According to PBE0-D3(BJ)//ωB97X-D3(BJ), gaseous Nb(NtBu)(OH) (name: (tert-butylimido)(hydroxo)niobium) (remark: not checked against measurements; a ground state's spin is unsure) has a VIE of 6.53 eV, an adiabatic ionization potential of 6.24 eV, a VEA of 0.60 eV, an adiabatic EA of 0.88 eV and an E(neutral) − E(anion) at the anion's equilibrium geometry of 1.17 eV.
According to ωB97M-V//ωB97X-D3(BJ), gaseous Ni(CO)3(SMe2) (name: tricarbonyl(dimethyl sulfide)nickel) (remark: not checked against measurements; the double hybrid and the other functionals disagree) has a VIE of 7.39 eV, an adiabatic ionization potential of 6.80 eV and an AEA (anion consists of loosely bound fragments) of 0.41 eV.